perturbation theory (r2SCAN) predicts that alpha-tin selenide (Pnma) has an electronic dielectric constant supplied to AMSET of 15.0.
perturbation theory (r2SCAN) gives orthorhombic KNaGa2BiSb7 (Pmn21) (temperature: 600, bands: hse06, carriers: electrons, doping: 19) an electronic dielectric constant supplied to AMSET of 13.0.